bare Cu(111), ordered monolayer of the carboxylic acid C13H23F3O2 (R-COOH → RCOO* + ½ H2, R = 12,12,12-trifluorododecyl), 3.04 molecules per nm², 1 per cell by optB88-vdW on rev-vdW-DF2 geometries (remark: not checked against measurements; noisy by about 0.05 eV) => φ (uncoated substrate) 5.06 eV